First-principles data

According to non-SCC DFTB (tight binding), alpha-quartz SiO2 (P3221) has an energy relative to the P43212 structure of -1.77 meV/atom.
According to PET-MAD-S 1.6 (machine-learned potential), CdP$_2$ (Pa$\bar{3}$) has an energy relative to the P43212 structure of 358.5 meV/atom.